{"compound": "HfZrO4", "space_group": "Pc", "system": "antimony incorporated on the hafnium sublattice, μ_tot(q = -3) = 0 μB, μ_tot(q = -4) = 1 μB, q = -4 in a metastable atomic configuration", "method": "DD-r2SCAN", "remark": "one charge is never the lowest (negative U); the same atoms are lower as another defect; such values missed their lab check", "vertical electron photoionization energy of the defect in charge state -4 [eV]": 2.02}
{"compound": "monoclinic ZrO2", "system": "nickel incorporated on the zirconium sublattice, μ_tot(q = +2) = 2 μB, μ_tot(q = +1) = 1 μB, q = +1 in a metastable atomic configuration", "method": "DD-r2SCAN", "remark": "the same atoms are lower as another defect; the host also self-traps holes; such values missed their lab check", "vertical optical transition energy for hole ionization at q = +2 [eV]": 1.99}
{"compound": "monoclinic HfO2", "system": "silicon incorporated on the hafnium sublattice complexed with an oxygen vacancy defect, 3-fold Hf-coordinated O site, mean distance 2.08 Å, total magnetic moment 1 μB for q = +1 and 0 μB for q = 0, metastable configuration for q = 0", "method": "HSE06", "remark": "one charge is never the lowest (negative U); such energies were too low in their lab check", "vertical electron photoionization energy of the defect in charge state 0 [eV]": 2.94}
{"compound": "bixbyite In2O3", "space_group": "Ia-3", "system": "nitrogen incorporated on the oxygen sublattice complexed with an indium vacancy defect, In site, CN = 6 (O), d_avg = 2.19 Å, M = 0 μB (q = +2), 1 μB (q = +1)", "method": "DD-r2SCAN", "remark": "it has rearranged away from the named sites; one charge is never the lowest (negative U); such values missed their lab check", "vertical electron photoionization energy of the defect in charge state +1 [eV]": 2.42}